First-principles data

| formula | space group | case | observed | method | result |
|---|---|---|---|---|---|
| NbRu | P4/mmm, tetragonal | ε_[110] = +2.4%, uniaxial | unstrained NbRu (β' martensite, tetragonal, P4/mmm): a = 3.11 Å (intermediate-temperature phase) | DFT (PBEsol) | lattice parameter along the a axis 3.048 Å; lattice constant c 3.343 Å; density ρ 10.38 g cm⁻³; mean nearest-neighbor separation 2.698 Å; shortest center-to-vertex distance in the Ru coordination polyhedron 2.698 Å; maximum first-shell bond length around ruthenium 3.343 Å |
| HgAs₂O₆ | P-31m, trigonal | +2.25% (0001) biaxial strain | - | HSE06@PBE | theoretical energy gap 2.0 eV |
| Co2PdPtNi2 | P3m1 | +1.6% uniaxial strain along [0001], other dimensions held | - | DFT (PBEsol) | theoretical energy gap 0.0 eV |
| V₂TaMoS₈ | P-6m2, hexagonal | - | - | DFT (PBEsol) | net magnetization 0.1 Bohr magnetons per atom |
| LaCuAl₃ | I4mm, tetragonal | - | - | rev-vdW-DF2 | average DOS within approximately ±0.2 eV of the Fermi level 0.288 states/eV per atom |
| ordered W₀.₅Mo₀.₅O₃ | - | ultrathin sheet, isotropic in-plane strain of +3% | - | DFT (PBE) | ΔE vs. the undeformed cell 14.81 meV per atom; mean in-plane stress (σxx + σyy)/2 (negative in compression) 4.169 N/m |
| Ga₅AlP₄As₂ | P3m1, trigonal | +1.6% [11-20] uniaxial strain, lateral dimensions fixed | - | GFN1-xTB (tight binding) | ΔE vs. the undeformed cell 1.563 meV per atom; longitudinal stress in uniaxial tension (+) or compression (−) 1.337 GPa |
| CdHgIn2Al2O8 | Pm | -0.8% biaxial strain in the (001) plane | - | PET-OMAD-S (machine-learned potential) | ΔE vs. the undeformed cell 1.108 meV per atom; average in-plane normal stress (+ tensile, − compressive) -1.833 GPa |